First-principles data

According to DFT (r2SCAN), SrCaAl4O8 (Pm, monoclinic) has an average volume per atom of 11 A^3/atom.
At the PET-OMat-S (machine-learned potential) level, NiIrCo2 (F222, orthorhombic) shows an average volume per atom of 12 A^3/atom.
According to SCAN+rVV10, Li3AsSe4 (P-43m, cubic) has an average volume per atom of 23 A^3/atom.
According to MACE-MPA-0 (machine-learned potential), Au2Sb (P6_3/mmc, hexagonal) has an average volume per atom of 23 A^3/atom.
According to hybrid DFT (HSE06), Rb2PbCd2Te4 (C2/m) has an average volume per atom of 38 A^3/atom.
According to DFT-PBEsol, Cd2Hg2ZnS5 (R3m, rhombohedral) (+1.5% biaxial strain in the (0001) plane) has an average volume per atom of 24 A^3/atom.
According to r²SCAN+SOC, Pd4Zn3Al (I4/mmm, tetragonal) has an average volume per atom of 14 A^3/atom.
According to DFT (r2SCAN), Cs2KRbAu2P2 (Pm, monoclinic) (at 8 GPa) has an average volume per atom of 26 A^3/atom.
At the PET-OMat-S (machine-learned potential) level, SrRu2Si2 (I4/mmm, tetragonal) shows an average volume per atom of 19 A^3/atom.
At the PBEsol+U level, BaCa2ZnO4 (Cmmm, orthorhombic) shows an average volume per atom of 14 A^3/atom.
According to revTPSS, Ba2CN2F2 (P-3m1, trigonal) has an average volume per atom of 20 A^3/atom.
According to TM, Zr3MoRu2 (P4/mmm) has an average volume per atom of 18 A^3/atom.
According to BLYP, molybdenum dinitride (MoN2) (Fd-3m, cubic) has an average volume per atom of 26 A^3/atom.
According to OFR2, MgCd3S4 (I-42m, tetragonal) has an average volume per atom of 24 A^3/atom.
At the TPSS level, CaMn2P2 (P-3m1, trigonal) (-0.75% uniaxial strain along [0001]) (remark: doubtful) shows an average volume per atom of 17 A^3/atom.
According to r²SCAN+D3(BJ), Li3MgZn6Al2 (R3m) has an average volume per atom of 16 A^3/atom.
According to DFT-PBEsol, NbTiSi (I4/mmm, tetragonal) has an average volume per atom of 15 A^3/atom.
According to SG4, Cd3Hg5S6Se2 (P3m1) has an average volume per atom of 26 A^3/atom.
According to hybrid DFT (HSE06), In3BN4 (P-43m, cubic) (at 6 GPa) has an average volume per atom of 12 A^3/atom.
According to GAM, YFe2Ge2 (I4/mmm, tetragonal) (remark: doubtful: it relaxed to a cell whose proportions differ from the given one's by over 8%) has an average volume per atom of 17 A^3/atom.
According to TM, Ag5Cu (P4/mmm, tetragonal) has an average volume per atom of 16 A^3/atom.
At the rVV10 level, Ca4Cl3FAt4 (I-42m, tetragonal) shows an average volume per atom of 30 A^3/atom.
At the MS1 level, BeCu2SnTe4 (I-42m, tetragonal) shows an average volume per atom of 27 A^3/atom.
At the DFT-PBEsol level, MnCo3 (Pm-3m, cubic) shows an average volume per atom of 10 A^3/atom.